{"formula": "Al3BP2As2", "sg": "No. 160", "case": "neutral boron monovacancy (V_{B}), 32-atom cell", "xc": "DFT (LDA)", "remark": "doubtful: the moment doesn't fit the electron count, so bands are partly filled on this k-mesh", "net spin magnetization integrated over the cell [μB]": 0.778, "largest atomic spin magnetic moment [μB]": 0.202}